Computed values

Au2GaSn in No. 59
functional: r2SCAN
Vzz(Ga): -1.01 ×10²¹ V/m²
Ga quadrupolar asymmetry parameter ηQ: 0.05
Ga quadrupolar coupling magnitude: 4.17 MHz
highest zero-field quadrupole resonance frequency of the Ga nuclei: 2.09 MHz
Vzz(Sn): -1.86 ×10²¹ V/m²
Sn quadrupolar asymmetry parameter ηQ: 0.86

HfV4W in No. 216
functional: r2SCAN
Vzz(Hf): 0.00 ×10²¹ V/m²
Vzz(V): 3.29 ×10²¹ V/m²
V quadrupolar asymmetry parameter ηQ: 0.00
V quadrupolar coupling magnitude: 4.14 MHz
highest zero-field quadrupole resonance frequency of the V nuclei: 0.887 MHz
Vzz(W): 0.00 ×10²¹ V/m²